Simulation summary

Li₂SbNbO₆ (P4/mmm, no. 123)
functional: MACE-MPA-0 (machine-learned potential)
remark: without LO-TO splitting
highest optical phonon frequency at Γ: 809 cm⁻¹